First-principles data

compound, space group, system, theory, result
Zr4MoN4, I4/m, -, r2SCAN meta-GGA, reflectance R at λ = 589 nm 52.94 %; refractive index at 589 nm 3.016; optical extinction coefficient at a wavelength of 589 nm 3.083; refractive index at 193 nm 2.266; optical extinction coefficient at a wavelength of 193 nm 1.587
monoclinic Ba₂Sr₄N₃H₃, C2/m, "(010) biaxial strain, ε = +0.5%", HSE03, volume per atom 20.9 Å³ per atom
rhombohedral Ba₂IrAu, R3m, -, PBEsol+SOC, density of states within about 0.2 eV of the Fermi energy 0.808 states/eV per atom
Ga4Al3In3P4Sb6, Cm, at 3 GPa, HSE06 hybrid DFT, unit-cell parameter a 34.29 Å; unit cell dimension b 4.170 Å; lattice parameter c 7.215 Å; mass density 5.031 g/cm3; mean distance to the closest neighbouring atom 2.471 Å; minimum first-shell distance around Ga 2.339 Å
rhombohedral WRu₄NiAl₂, R-3m, -, SevenNet-l3i5 (machine-learned potential), E_f -0.38 eV/atom
tetragonal UFe₂P₂, P4/nmm, "ε_biax = +1.5% in the (001) plane, all other strains zero", PBEsol+SOC, magnetic moment 0.02 μB/atom
tetragonal TiMoCo₃Pt₃, P-4m2, "(001) biaxial strain, ε = -2.25%", PET-OMat-S (machine-learned potential), volume per atom 13.5 Å³ per atom
trigonal KAg₃CdC₆N₆, P312, -, DFT (PBEsol), direction-averaged hole mass m_h (harmonic mean) 0.798 mₑ